Simulation summary

trigonal ordered InSe<sub>0.5</sub>S<sub>0.5</sub> in P-3m1, 2D sheet, 1-layer slab by PET-OMat-S (machine-learned potential) (remark: doubtful: it includes the strain energy of another functional's geometry) -> energy of formation -0.52 eV per atom
rhombohedral SnC (tin carbide) in R3m, neutral V<sub>Sn</sub> (site 4 of 4), supercell of 32 atoms, under carbon-rich conditions by PBEsol -> defect formation energy 5.94 eV
rhombohedral Li<sub>2</sub>ZrMoO<sub>6</sub> (lithium zirconium molybdenum oxide) in R3 by PBE -> lattice constant a 5.222 Å, lattice constant c 14.03 Å, density 4.466 g/cm³, mean distance to the nearest neighbour 1.948 Å, mean distance from Li to its 3 nearest neighbours 2.084 Å
trigonal HgCd<sub>2</sub>SeTe<sub>2</sub> (11-20) in P3m1, film thickness 4.5 Å by HSE06 -> calculated band gap 2.36 eV